First-principles data

* 4H-SiC (P63mc), B on C's site next to interstitial H: r2SCAN meta-GGA metastable ε(-/2-) − E_v 1.93 eV
* HfZrO4 (Pc), Al on Hf's site next to Ga on Hf's site, an ordered alloy: r2SCAN meta-GGA metastable ε(-/2-) − E_v 0.69 eV, metastable ε(2-/3-) − E_v 4.76 eV